MoSeBr (space group #216)
functional: r2SCAN+rVV10
density: 6.44 g/cm³
energy above competing phases: 11 meV/atom
cohesive energy: 4.15 eV/atom

Ir2LaGe2 (space group #129)
functional: r2SCAN meta-GGA
density: 11.87 g/cm³
energy above competing phases: -62 meV/atom
cohesive energy: 6.06 eV/atom
states at Fermi level: 0.52 per eV per atom

Rb3YAs2 (space group Ibam)
functional: r2SCAN+rVV10
density: 3.51 g/cm³
energy above competing phases: 25 meV/atom
cohesive energy: 3.02 eV/atom

sodium polonide (Na2Po) (space group #225)
functional: r2SCAN+rVV10
density: 4.15 g/cm³
energy above competing phases: -153 meV/atom
cohesive energy: 2.51 eV/atom
expt.: density 4.08 g/cm³ (fluorite type, calculated from lattice parameter)

tetragonal dimanganese antimonide
functional: r2SCAN meta-GGA
density: 6.81 g/cm³
energy above competing phases: -2 meV/atom
cohesive energy: 3.17 eV/atom
states at Fermi level: 0.53 per eV per atom
expt.: density 7 g/cm³ (tetragonal, 298 K)

K2LiTlCl6 (space group Fm-3m)
functional: r2SCAN+rVV10
density: 3.22 g/cm³
energy above competing phases: 31 meV/atom
cohesive energy: 3.09 eV/atom

LuFeCoGe2 (space group I-4m2)
functional: r2SCAN meta-GGA
density: 9.10 g/cm³
cohesive energy: 4.71 eV/atom
states at Fermi level: 0.387 per eV per atom

C15 Os2Th
functional: DFT (PBE)
density: 17.66 g/cm³
energy above competing phases: 6 meV/atom
cohesive energy: 7.94 eV/atom
states at Fermi level: 0.85 per eV per atom

germanium monoxide (GeO) (space group #14)
functional: r2SCAN meta-GGA
density: 4.45 g/cm³
energy above competing phases: 126 meV/atom
cohesive energy: 4.57 eV/atom

CdI2-type zinc hydroxide
functional: r2SCAN+rVV10
density: 4.18 g/cm³
energy above competing phases: 17 meV/atom
cohesive energy: 3.70 eV/atom
expt.: density 4 g/cm³ (CdI2 type (C6), high-pressure form, powder, synthesised above 120 kbar at 400 C)

ordered PdIn0.25Ga0.25Al0.5 (space group #4)
functional: r2SCAN meta-GGA
density: 8.97 g/cm³
energy above competing phases: 26 meV/atom
cohesive energy: 4.35 eV/atom
states at Fermi level: 0.28 per eV per atom

Ta2Zr2Ca3N8 (space group #5)
functional: r2SCAN meta-GGA
density: 6.36 g/cm³
energy above competing phases: 13 meV/atom
cohesive energy: 6.37 eV/atom